First-principles data

crystal	case	functional	remark	baseline mean ICOHP per surviving Ag–Ag back bond, prior to modification, surface Ag that goes on to bond 1 added Cl [eV]	post-modification mean ICOHP of surviving Ag-Ag back bonds at surface Ag bonded to 1 added Cl [eV]
initially bare Ag(100), after adsorbing 3.0 Cl per nm²	1.33 nm² cell	r2SCAN+rVV10	from a provisional projection	-0.65	-0.62